Calculated properties

- FH5Mg3 (P2/m, no. 10): r²SCAN H 1s electron count per atom (filled states) 1.7, H 1s-band center vs. VBM (occupied states) -1.70 eV, F 2p electron count per atom (filled states) 5.9, F 2p-band center vs. VBM (occupied states) -4.90 eV
- Cr2NiTe6 (P-31m, no. 162): r2SCAN+rVV10 Ni 3d PDOS at EF (states/eV/Ni atom) 0.23, Cr 3d PDOS at EF (states/eV/Cr atom) 0.27, Te 5s PDOS at EF (states/eV/Te atom) 0.008, Te 5p PDOS at EF (states/eV/Te atom) 0.46
- AgBr5PbRb2 (Cmc21, no. 36): r2SCAN+rVV10 electric field gradient Vzz at Ag 9.21 ×10²¹ V/m², asymmetry parameter η of the Ag EFG tensor 0.40, electric field gradient Vzz at Pb 5.26 ×10²¹ V/m², asymmetry parameter η of the Pb EFG tensor 0.60
- C13H16Br2Zr (P-1, no. 2): r2SCAN+rVV10 slope of Eg versus pressure -73.3 meV/GPa, calculated derivative of the band gap with respect to ln V 0.77 eV, calculated V(∂Eg^dir/∂V) 0.42 eV, incompressibility K 10.5 GPa
- Cu2Ga2LaY2 (R-3m, no. 166): r²SCAN dNN(Cu–Ga) 2.55 Å, dNN(Y–Ga) 2.90 Å, dNN(La–Cu) 3.29 Å
- Cl7MoTl3 (Cm, no. 8): r2SCAN+U+rVV10 Tl 6s electron count per atom (filled states) 1.9, Tl 6s-band center vs. VBM (occupied states) -3.23 eV, Tl 6p electron count per atom (filled states) 0.8, Mo 4d electron count per atom (filled states) 4.4, Cl 3p electron count per atom (filled states) 5.4, Cl 3p-band center vs. VBM (occupied states) -2.38 eV
- Ag3InSr2 (Cm, no. 8): r²SCAN elastic constant C44 15.4 GPa, elastic constant C55 14.6 GPa, elastic constant C66 16.9 GPa, elastic constant C15 4.1 GPa, elastic constant C25 8.6 GPa, elastic constant C35 -0.5 GPa
- As2C2HfNb3 (P3m1, no. 156): r²SCAN elastic constant C11 346 GPa, elastic constant C12 112 GPa, elastic constant C13 147 GPa, elastic constant C33 369 GPa, elastic constant C44 174 GPa, elastic constant C14 -2.8 GPa
- MgIn4GeSe8 (R3m): r2SCAN+rVV10 average volume per atom 26.0 A^3/atom
- Pd2Tl (Pnma, no. 62): r²SCAN Pd 4d PDOS at EF (states/eV/Pd atom) 0.31, Tl 6s PDOS at EF (states/eV/Tl atom) 0.10, Tl 6p PDOS at EF (states/eV/Tl atom) 0.38
- CoCr5V6 (Immm, no. 71): r²SCAN V 3d electron count per atom (filled states) 3.9, centroid of the occupied V 3d PDOS (EF = 0) -1.76 eV, Cr 3d electron count per atom (filled states) 5.2, centroid of the occupied Cr 3d PDOS (EF = 0) -1.69 eV, Co 3d electron count per atom (filled states) 7.8, centroid of the occupied Co 3d PDOS (EF = 0) -2.63 eV
- Mo4Nd2O15 (P-1, no. 2): r²SCAN hole mass mh at 3 degrees from [1−10] 5.4 mₑ, hole mass mh at 5 degrees from [110] 22 mₑ
- BiTi4Zn (Cmmm, no. 65): r²SCAN magnetic moment 0.00 Bohr magnetons per atom
- La2MgPd2 (P4/mbm): r²SCAN elastic constant C11 80.6 GPa, elastic constant C12 52.1 GPa, elastic constant C13 57.6 GPa, elastic constant C33 99.4 GPa, elastic constant C44 29.6 GPa, elastic constant C66 28.8 GPa
- C17H16O4S2 (C2/c, no. 15): r2SCAN+rVV10 shifted to the HSE06 gap long-wavelength index of refraction 1.85, high-frequency dielectric constant ε∞ 3.41, refractive index at 589 nm 1.92, long-wavelength birefringence 0.413, birefringence at a wavelength of 589 nm 0.508, Abbe coefficient 14
- Cu3F8Zn (P1, no. 1): HSE calculated Eg 4.26 eV
- C6H18Cl3InO3S3 (P-1): r2SCAN+rVV10 dNN(H–C) 1.09 Å, dNN(O–S) 1.53 Å, dNN(In–O) 2.20 Å, dNN(In–Cl) 2.46 Å
- Pd3Pt4Sn (Pmma, no. 51): r²SCAN avg. Bader charge (Pd) 0.03 e, avg. Bader charge (Pt) -0.31 e, avg. Bader charge (Sn) 1.16 e
- B4GdMo (Pbam, no. 55): r²SCAN elastic constant C11 486 GPa, elastic constant C12 74.9 GPa, elastic constant C13 102 GPa, elastic constant C22 481 GPa, elastic constant C23 110 GPa, elastic constant C33 412 GPa
- marcasite-type OsSb2: r2SCAN with spin–orbit coupling valence-band spin splitting 0.00 meV, valence-band spin-splitting constant 0.00 eV Å, conduction-electron spin splitting 0.00 meV, k-linear conduction-band spin-splitting coefficient 0.00 eV Å
- BaO3Te (P21/c, no. 14): r2SCAN shifted to the HSE06 gap photon energy hν at the 1 per micron onset of direct absorption 5.22 eV, calculated energy difference ΔE (absorption onset minus band gap) 0.05 eV, photon energy hν at the 10 per micron onset of direct absorption 5.36 eV, 589 nm absorption coefficient due to k-conserving transitions 0.00 per μm, ideal solar cell efficiency for a 0.5 μm thick absorber with direct absorption only 0.0 %
- WCrIr6 (P4/mmm): r²SCAN L* (CIELAB colour) 83, colour parameter a* -1, CIE b* -1, chroma (C*ab) 2
- CaV4O8 (Cm): r2SCAN+U electric field gradient Vzz at Ca -2.42 ×10²¹ V/m², asymmetry parameter η of the Ca EFG tensor 0.56, modulus of the calcium nuclear quadrupole coupling e²Qq/h 2.39 MHz, highest nuclear quadrupole resonance frequency of calcium 0.494 MHz
- BaPdSiSn2 (I4mm, no. 107): r²SCAN N(EF) with SOC 0.32 per eV per atom